First-principles data

ωB97M-V//ωB97X-D3(BJ) predicts that the gas-phase ion-pair formation e⁻ + ZnEtI → ZnI⁻ + C2H5⁺ + e⁻ (remark: not checked against measurements) has a thermochemical threshold energy at 0 K of 8.48 eV.
PBEsol on rescaled r2SCAN geometries (VASP) predicts that Te on Si's site at the extrinsic stacking fault on (111) in Si (Fd-3m) (charge 0, relative to its site in the bulk) (remark: not checked against measurements) has a site energy (1.2 Å from the fault's middle, in cubic stacking) of -0.026 eV, a site energy (2.0 Å from the fault's middle, in hexagonal stacking) of 0.050 eV and a site energy (5.1 Å from the fault's middle, in cubic stacking) of -0.070 eV.